r²SCAN gives intermetallic TiIrAl in P6<sub>3</sub>/mmc a g(E<sub>F</sub>) of 0.47 per eV per atom. r²SCAN predicts that SrAu2Ge in Cmcm has a g(E<sub>F</sub>) of 0.35 per eV per atom.